DFT results

NaLiSeO4 in I-4 was studied in r2SCAN, where its in-plane electron effective mass m*_ab equals 0.69 m_0 and its electron effective mass along the c axis equals 0.62 m_0.